Simulation summary

Formula & Space group & Theory & Remark & Alloy formation enthalpy from the Fm$\bar{3}$m parent compounds Li$_2$S and Li$_2$Te [meV/atom] \\
\hline
ordered Li$_2$Te$_{0.75}$S$_{0.25}$ & Pm$\bar{3}$m & DFT-LDA & doubtful: it includes the strain energy of another functional's geometry & 27.54 \\